DFT results

With TASK, we obtain for an O vacancy in the interfacial region of orthorhombic Hf₀.₅Zr₀.₅O₂(100) on amorphous SiO₂ (orthorhombic Hf₀.₅Zr₀.₅O₂ side, distance to interface 1 = 0.7 Å) (remark: one site in one model; a metastable level in HSE06; the defect moves or rebonds away from this site; the same calculation in HSE06 missed its lab check) a trap energy above the o-Hf₀.₅Zr₀.₅O₂ valence band maximum, +2/+1 transition of 4.44 eV.